DFT results

| compound | symmetry | system | functional | V/N [A^3/atom] |
|---|---|---|---|---|
| Co-Ni-Cu-Al compound CoNiCuAl$_{3}$ | Cmcm, orthorhombic | at 9 GPa | PET-OMAD-S (machine-learned potential) | 11.5 |